Simulation summary

## B19 TiPd, Nb_{Ti} center, site fraction 1/16
HSE06 results
remark: doubtful: the cells may differ in a second way, such as a distortion that only some of them made, so their differences needn't come from the stated change
density of states within about 0.4 eV of the Fermi level: 0.647 states/eV per atom

## Y4Zn3Al [Pmmm], V_{Y}^{0} center (next to 2 Al and 6 Zn), supercell size: 32 atoms
SG4 results
density of states within about 0.4 eV of the Fermi level: 0.816 states/eV per atom